First-principles data

Yb5Re2O12 [C2/m, no. 12]
functional: HSE06
sizes of the largest moments within atomic spheres (Yb): 0.98 μB
sizes of the largest moments within atomic spheres (Re): 0.22 μB

CsCaMn2Br8 [P-3]
functional: HSE06
sizes of the largest moments within atomic spheres (Mn): 4.29 μB
sizes of the largest moments within atomic spheres (Br): 0.10 μB

FeAuSb6 [C2/m, no. 12]
functional: HSE06
sizes of the largest moments within atomic spheres (Fe): 1.34 μB

BaCaMn2O5 [P4/mmm, no. 123]
functional: HSE06
sizes of the largest moments within atomic spheres (Mn): 3.18 μB